Within r2SCAN meta-GGA, a crystalline NbVN$_{2}$ electrode on a-ZrO$_{2}$, interfacial oxygen 4.5 nm⁻² (remark: a learned potential made the glass) is found to have a metal work function after separation from the dielectric of 5.934 eV.
Within r2SCAN meta-GGA, a crystalline VN electrode on a-HfO$_{2}$, interfacial oxygen 7 nm⁻² (remark: a learned potential made the glass) is found to have a metal work function after separation from the dielectric of 5.883 eV.
a TiSi electrode on a-ZrO$_{2}$ was studied in r2SCAN meta-GGA (remark: a learned potential made the glass), where its metal work function after separation from the dielectric equals 3.587 eV and its unrelaxed work of separation equals 2.430 J/m².
Within r2SCAN meta-GGA, a crystalline Hf$_{3}$Nb electrode on a-ZrO$_{2}$, interfacial oxygen 4.5 nm⁻² (remark: a learned potential made the glass) is found to have a metal work function after separation from the dielectric of 3.885 eV and an unrelaxed work of separation of 3.566 J/m².
largely disordered MoTl on amorphous ZrO2 with 7 O/nm² between them was studied in r2SCAN meta-GGA (remark: a learned potential made the glass), where its metal work function after separation from the dielectric equals 4.634 eV.
largely disordered AgY on amorphous Al2O3 was studied in r2SCAN meta-GGA (remark: a learned potential made the glass), where its metal work function after separation from the dielectric equals 3.002 eV and its unrelaxed work of separation equals 3.719 J/m².
a crystalline Nb$_{3}$Zn electrode on a-ZrO$_{2}$ was studied in r2SCAN meta-GGA (remark: a learned potential made the glass), where its metal work function after separation from the dielectric equals 4.201 eV and its unrelaxed work of separation equals 3.182 J/m².
Nb3Pt on amorphous HfO2 was studied in r2SCAN meta-GGA (remark: a learned potential made the glass), where its metal work function after separation from the dielectric equals 3.895 eV and its unrelaxed work of separation equals 2.953 J/m².
a Ru$_{3}$Y electrode on a-HfO$_{2}$ was studied in r2SCAN meta-GGA (remark: a learned potential made the glass), where its metal work function after separation from the dielectric equals 2.906 eV and its unrelaxed work of separation equals 3.332 J/m².
Within r2SCAN meta-GGA, Ag3W on amorphous ZrO2 (remark: a learned potential made the glass) is found to have a metal work function after separation from the dielectric of 4.101 eV and an unrelaxed work of separation of 0.850 J/m².
a largely disordered Al electrode on a-ZrO$_{2}$, interfacial oxygen 4.5 nm⁻² was studied in r2SCAN meta-GGA (remark: a learned potential made the glass), where its metal work function after separation from the dielectric equals 4.433 eV.
Within r2SCAN meta-GGA, a crystalline HfC electrode on a-Al$_{2}$O$_{3}$, interfacial oxygen 4.5 nm⁻² (remark: a learned potential made the glass) is found to have a metal work function after separation from the dielectric of 4.809 eV.
Within r2SCAN meta-GGA, crystalline IrMo on amorphous Al2O3 with 4.5 O/nm² between them (remark: a learned potential made the glass) is found to have a metal work function after separation from the dielectric of 5.431 eV and an unrelaxed work of separation of 1.807 J/m².
Within r2SCAN meta-GGA, largely disordered Tl3Ag on amorphous ZrO2 (remark: a learned potential made the glass) is found to have a metal work function after separation from the dielectric of 3.565 eV and an unrelaxed work of separation of 0.260 J/m².
a largely disordered AuTl electrode on a-HfO$_{2}$, interfacial oxygen 7 nm⁻² was studied in r2SCAN meta-GGA (remark: a learned potential made the glass), where its metal work function after separation from the dielectric equals 4.432 eV.
a W$_{3}$Be electrode on a-ZrO$_{2}$ was studied in r2SCAN meta-GGA (remark: a learned potential made the glass), where its metal work function after separation from the dielectric equals 4.348 eV and its unrelaxed work of separation equals 3.179 J/m².